- AlPd₂Ti (space group P6₃/mmc, No. 194): PET-OMAD-S (machine-learned potential) E_form -0.7 eV per atom
- Cl₂Fr₃H (space group P3̄m1, No. 164): r2SCAN E_form -1.5 eV per atom
- Al₂EuPt (space group R3m, No. 160): MACE-MPA-0 (machine-learned potential) E_form -0.8 eV per atom
- Li4NI (space group P4/nmm): HSE06+D3(BJ) E_form -0.5 eV per atom
- CdHfRh₄Zn₂ (space group P4/mmm, No. 123): PET-MAD-S 1.6 (machine-learned potential) E_form -0.6 eV per atom
- Al₆As₇BiIn₂ (space group P3m1, No. 156): rSCAN (remark: doubtful: it includes the strain energy of another functional's geometry) E_form -0.5 eV per atom
- Rh4AgCu (space group Amm2): PBEsol E_form 0.2 eV per atom
- Rh2Pt7 (space group Fmmm): LDA (remark: doubtful: it includes the strain energy of another functional's geometry) E_form 0.0 eV per atom
- CaLaNi₂Si₄ (space group Amm2, No. 38): N12 E_form -0.8 eV per atom
- C₄CoHgN₄Se₄ (space group I4̄, No. 82): r2SCAN (remark: doubtful: it includes the strain energy of another functional's geometry) E_form 0.2 eV per atom
- Pd₂Se₃ (space group Cmcm, No. 63): vdW-DF-cx (remark: doubtful: it includes the strain energy of another functional's geometry) E_form -0.2 eV per atom
- CaLaSn4 (space group F-43m): r2SCAN E_form -0.4 eV per atom